{"formula": "tetragonal HfO2 (P42/nmc) with Ce on 12.5% of cation sites in a layer-by-layer filling of adjacent cation planes normal to the polar phase's c axis", "case": "σ = 0, Hf28Ce4O64 supercell", "xc": "r2SCAN+rVV10", "remark": "the tetragonal cell is distorted, and is tetragonal only on average", "crystal density [g/cm3]": 10.061, "effective polar optical phonon frequency [cm-1]": 257}
{"formula": "hafnium(III) nitride", "sg": "Fm-3m", "case": "random distribution of hafnium vacancies, defect-to-lattice-site ratio 5.8:100, corresponding to 12% of the hafnium positions", "xc": "PBEsol", "crystal density [g/cm3]": 12.7, "volumetric strain with respect to the ideal crystal with an equal number of sites (error bar of at least 0.5 percentage points) [%]": -1.0}
{"formula": "intermetallic Ru2Al3", "sg": "I4/mmm", "case": "random distribution of ruthenium vacancies, defect-to-lattice-site ratio 3.0:100, corresponding to 8% of the ruthenium positions", "xc": "PBEsol", "crystal density [g/cm3]": 6.62, "volumetric strain with respect to the ideal crystal with an equal number of sites (error bar of at least 0.5 percentage points) [%]": -0.3}
{"formula": "Ca-doped, O-deficient tetragonal ZrO2 (P42/nmc) with Ca on 3.12% of cation sites and compensating vacancies on 1.56% of O sites", "case": "fully relaxed, single Zr31CaO63 SQS", "xc": "r2SCAN+rVV10", "crystal density [g/cm3]": 5.982, "effective polar optical phonon frequency [cm-1]": 214}
{"formula": "P42/nmc Al:HfO2 (12.5% Al on the cation sublattice, 3.12% compensating V_O on the O sublattice, dopants filling adjacent (010) cation planes in sequence, indexed in the polar-phase cell)", "case": "σ = 0, Hf28Al4O62 supercell", "xc": "r2SCAN+rVV10", "remark": "the tetragonal cell is distorted, and is tetragonal only on average", "crystal density [g/cm3]": 9.820, "effective polar optical phonon frequency [cm-1]": 231}
{"formula": "a-Cu50Ta50", "case": "non-spin-polarized DFT", "xc": "RPBE on rescaled r2SCAN cells", "remark": "not checked against measurements; a learned potential made the glass", "volumetric mass density [g/cm3]": 12.93}
{"formula": "wurtzite AlN with Zn on 8.33% of the cation sites and Hf on 8.33% of the cation sites", "case": "(0001) film at -3% biaxial strain, one quasi-random Al40Zn4Hf4N48 cell", "xc": "r2SCAN+rVV10", "crystal density [g/cm3]": 4.534, "effective polar phonon frequency (⊥ c) [cm-1]": 672, "c-axis effective polar phonon wavenumber [cm-1]": 579}
{"formula": "tantalum(IV) carbide", "sg": "Fm-3m", "case": "randomly distributed Mo_Ta substitutional defects, defect-to-lattice-site ratio 2.9:100, corresponding to 6% of the tantalum positions", "xc": "PBEsol", "crystal density [g/cm3]": 14.3, "volumetric strain with respect to the ideal crystal with an equal number of sites (error bar of at least 0.5 percentage points) [%]": -0.3}
{"formula": "tetragonal (P42/nmc) HfO2 with Mn on 9.38% of the cation sites and compensating vacancies on 4.69% of the O sites", "case": "stress-free, one quasi-random Hf29Mn3O61 cell", "xc": "r2SCAN+rVV10", "remark": "the tetragonal cell is distorted, and is tetragonal only on average", "crystal density [g/cm3]": 10.030, "effective polar optical phonon frequency [cm-1]": 274}
{"formula": "Sr-doped m-HfO2 (P21/c, 6.25% cation substitution, charge-compensating vacancies at 3.12% of O sites, dopants sequentially filling neighboring cation planes normal to the polar-phase b axis)", "case": "σ = 0, Hf30Sr2O62 supercell", "xc": "r2SCAN+rVV10", "crystal density [g/cm3]": 9.721, "effective polar optical phonon frequency [cm-1]": 338}
{"formula": "polar orthorhombic (Pca21) HfO2 with N on 3.12% of the anion sites and compensating vacancies on 1.56% of the O sites", "case": "(111) film at -2% biaxial strain, Hf32O61N2 cell", "xc": "r2SCAN+rVV10", "crystal density [g/cm3]": 10.718, "effective polar optical phonon frequency [cm-1]": 325}
{"formula": "solid Al2(NHtBu)2(NMe2)4", "case": "molecular crystal, space group P21/c, Z = 2 in the primitive cell", "xc": "rev-vdW-DF2", "calculated density [g/cm3]": 1.117, "lattice constant along the unique axis [Å]": 15.509}
{"formula": "solid Cu(tfac)2", "case": "molecular crystal, space group P-1, Z = 1 in the primitive cell", "xc": "rev-vdW-DF2", "calculated density [g/cm3]": 2.012, "lowest Γ-point optical phonon wavenumber [cm-1]": 30}
{"formula": "tetragonal (P42/nmc) HfO2 with Si on 3.12% of the cation sites and uncompensated vacancies on 1.56% of the O sites", "case": "stress-free, one quasi-random Hf31SiO63 cell", "xc": "r2SCAN+rVV10", "crystal density [g/cm3]": 10.387}
{"formula": "copper dialuminide", "sg": "I4/mcm", "case": "random distribution of aluminum vacancies, defect-to-lattice-site ratio 11.9:100, corresponding to 18% of the aluminum positions", "xc": "PBEsol", "remark": "the lattice partly rebuilt itself on relaxing; a cell changed shape, which a film might not allow", "crystal density [g/cm3]": 4.64, "volumetric strain with respect to the ideal crystal with an equal number of sites (error bar of at least 0.5 percentage points) [%]": -11.2}
{"formula": "tetragonal (P42/nmc) HfO2 with Ce on 12.5% of the cation sites", "case": "stress-free, one quasi-random Hf28Ce4O64 cell", "xc": "r2SCAN+rVV10", "remark": "the tetragonal cell is distorted, and is tetragonal only on average", "crystal density [g/cm3]": 10.046, "effective polar optical phonon frequency [cm-1]": 272}